Within DFT-LDA, BaAgNiAl5 (space group Imm2) (remark: doubtful: it includes the strain energy of another functional's geometry) is found to have an enthalpy of formation of -0.4 eV per atom.
Within r²SCAN, AgPSe₂ (space group R3̄m) is found to have an enthalpy of formation of 0.1 eV per atom.
Within GGA-PBEsol, AsGaIn₄P₄ (space group R3m) is found to have an enthalpy of formation of -0.2 eV per atom.
Within r²SCAN, CaCu₂Ga (space group R3̄m) is found to have an enthalpy of formation of -0.3 eV per atom.
MgS₃Se₂Zn₄ (space group R3m) was studied in LAK (remark: doubtful: it includes the strain energy of another functional's geometry), where its enthalpy of formation equals -1.1 eV per atom.
Within MACE-MPA-0 (machine-learned potential), NSc₃Zn (space group Cmcm) is found to have an enthalpy of formation of -0.9 eV per atom.
Within MACE-MPA-0 (machine-learned potential), Co₄Ga₃Ge (space group R3̄m) is found to have an enthalpy of formation of -0.2 eV per atom.
Within r²SCAN, BGa₃P₄ (space group I4̄2m) (Fmm2 ordering) is found to have an enthalpy of formation of -0.4 eV per atom.
Within rMS-RPBEl, RhSi₂ (space group Fm3̄m) is found to have an enthalpy of formation of -0.5 eV per atom.
Within r²SCAN, Sn₂Zr (space group I4₁/amd) is found to have an enthalpy of formation of -0.3 eV per atom.
Within HSE, yttrium(III) phosphide (YP) (space group Pm3̄m) (remark: doubtful: it includes the strain energy of another functional's geometry) is found to have an enthalpy of formation of -1.2 eV per atom. As measured, YP (NaCl type, Fm-3m) has a formation enthalpy of -73.7 kcal/mol.
Within SevenNet-0 (machine-learned potential), CdHg₂MgSe₄ (space group I4̄2m) is found to have an enthalpy of formation of -0.6 eV per atom.